Simulation summary

Within r²SCAN+rVV10, the reaction Al* + F* + H(Me2amd)(g) → Al(Me2amd)* + HF(g) (Me2amd = N,N'-dimethylacetamidinate) at a top Al atom (originally bonded to 3 F and 3 O) on fluorinated α-Al2O3(0001), with 10.2 F per nm² (in a rebuilt form of the surface, 1.37 nm² cell) (remark: not checked against measurements; the starting site has a lower form; the surface has many rebuilt forms, and lower ones may exist) is found to have a reaction energy ΔE for taking up the ligand of -1.15 eV.